PET-OMat-S (machine-learned potential) predicts that a neutral Mg vacancy (next to 12 Co and 4 Mg) in trigonal Mg$_3$NbCo$_8$ (P3m1) (36-atom cell, from the pure elements) has an energy of formation of 2.3 eV. HISS gives the (001) surface of LaAl3O6 (C2/c) (8.2 Å film) an E$_{vac}$ − E$_{VBM}$ of 7.6 eV. r²SCAN gives BaSI (C2/m) a ΔH$_f$ of -2.0 eV atom⁻¹. HSE gives Re substituting for Zn in ZnMoO4 (P2/c) (1 in 4) (remark: doubtful: differences from other cells or methods may come from unequal k-meshes, smearings or other settings) a largest local magnetic moment (spin contribution) of 1.548 μ_B. GGA-PBEsol predicts that the (11$\bar{2}$0) surface plane of rhombohedral BaRh$_2$Zn (R$\bar{3}$m) (8.8 Å film) has a work function φ of 3.5 eV. TM predicts that Pt-site Ag (12-fold site) in tetragonal Sc$_2$Pt$_3$CuSi$_4$ (P$\bar{4}$m2) (1 in 12) has an electronic density of states near the Fermi level (within about 0.4 eV) of 0.429 states/eV per atom. OFR2 predicts that P-site Se (site 3 of 3) in monoclinic In$_6$N$_2$P$_3$Sb (Pm) (1 in 6) has an electronic density of states near the Fermi level (within about 0.4 eV) of 0.144 states/eV per atom. r²SCAN gives a neutral Si vacancy in cubic Si$_3$As$_4$ (P$\bar{4}$3m) (28-atom cell, As-rich) an energy of formation of 1.0 eV. r²SCAN predicts that Y-site La in tetragonal Y$_2$RuNi (P4/mmm) (1 in 16) has an electronic density of states near the Fermi level (within about 0.4 eV) of 0.450 states/eV per atom. GGA-PBEsol gives Ag-site Ni in cubic LaAg$_4$Zn (F$\bar{4}$3m) (1 in 16) an electronic density of states near the Fermi level (within about 0.4 eV) of 0.490 states/eV per atom. GGA-PBEsol predicts that the (110) surface plane of orthorhombic Bi$_2$OSF$_2$ (Pmc2$_1$) (6.9 Å film) has an E$_{vac}$ − E$_{VBM}$ of 6.4 eV. r²SCAN predicts that ZrV3N4 (Pm-3m) has a ΔH$_f$ of -1.3 eV atom⁻¹. GGA-PBEsol predicts that orthorhombic UPO$_4$Cl (Cmcm) has a ΔH$_f$ of -2.5 eV atom⁻¹. GGA-PBEsol predicts that a (110) surface slab of TiRh$_2$Al$_3$ (about 8 Å thick (on the ordered crystal's own axes)) has a work function φ of 4.6 eV. DFT-LDA gives the (100) surface plane of tetragonal Sc$_2$In$_3$ (P4/m) (3.5 Å film) a work function φ of 4.1 eV. GGA-PBEsol gives Ir-site Fe (4-fold site) in tetragonal Mg$_2$Ir$_5$AlB$_2$ (P4/mbm) (1 in 20) an energy of substitution of 0.6 eV. GGA-PBEsol predicts that the (10$\bar{1}$0) surface plane of hexagonal Mn$_3$Ga (P6$_3$/mmc) (13.2 Å film) (remark: not the ground state; doubtful) has a work function φ of 4.7 eV. rVV10 gives Mo2VSe5Te (Cm) an electronic density of states near the Fermi level (within about 0.2 eV) of 0.342 states/eV per atom, a spin polarization near the Fermi level of -8.87 % and a largest local magnetic moment (spin contribution) of 0.565 μ_B. HSE predicts that cubic TiNbV$_4$ (F$\bar{4}$3m) has an electronic density of states near the Fermi level (within about 0.4 eV) of 1.352 states/eV per atom. GGA-PBEsol predicts that the (0001) surface plane of rhombohedral Pd$_3$AuSn$_2$Sb$_6$ (R$\bar{3}$) (3.8 Å film) has a work function φ of 4.6 eV. r²SCAN gives orthorhombic Nb$_2$CN (Imm2) an electronic density of states near the Fermi level (within about 0.4 eV) of 0.488 states/eV per atom. r²SCAN predicts that a (110) film of Ca5ZnIn4 (about 8 Å thick, with Cd for the outermost In) has a work function φ of 3.3 eV. r2SCAN+rVV10 predicts that Pt-site Pb in sudovikovite (platinum diselenide) (1 in 9) (remark: doubtful: it includes the strain energy of another functional's geometry) has an energy of substitution of 1.1 eV. r2SCAN-L predicts that N-site P in cubic V$_3$Ga$_2$N (P4$_1$32) (1 in 4) (remark: doubtful: it includes the strain energy of another functional's geometry) has an energy of substitution of 1.7 eV.